Q: What does DFT-r2SCAN give for cubic double perovskite Ba2LuBiO6?
A: The energy separation between the two highest valence bands is 0.00 eV.

Q: What does DFT-r2SCAN give for TiV2Re3 (space group P4/mmm)?
A: The mean atomic volume is 14 Å^3/atom.

Q: What does DFT-r2SCAN give for Ba2Sr7 (space group P-3m1, #164)?
A: The unscreened plasma frequency is 1.64 eV, the square root of the mean-square Fermi velocity is 3.13 ×10⁵ m/s, the electrical resistivity times electron MFP is 62.8 ×10⁻¹⁶ Ω m², the plasma frequency along the direction where it is lowest is 1.62 eV, the largest principal value of ω_p is 1.68 eV and the resistivity × MFP along the best axis is 62.3 ×10⁻¹⁶ Ω m².

Task: estimate the DFT-r2SCAN result for Nd2Tl (space group P63/mmc).
Answer: unscreened Drude ħω_p 2.77 eV, smallest principal Drude plasma energy ħω_p 2.67 eV, energy of the lowest plasmon mode 11.42 eV, solar absorptance of an opaque sample 47 %, daylight transmittance of a 10 nm film 26 % and width of the energy range where the principal components of Re ε differ in sign 0.00 eV

Task: estimate the DFT-r2SCAN result for Sc2TeS (space group P6_3/mmc, #194).
Answer: calculated band gap in the presence of spin-orbit coupling 0.00 eV

Task: estimate the DFT-HSE06 result for Cs2YPaS4 (space group P2/m, #10).
Answer: calculated E_g 0.0 eV

Q: What does DFT-r2SCAN give for TiPd4Au3 (space group I4/mmm, #139)?
A: The E_f is -0.4 eV atom⁻¹.

Task: estimate the r2SCAN+U result for Cs3LiFeO4 (space group Cc).
Answer: mean atomic volume 21 Å^3/atom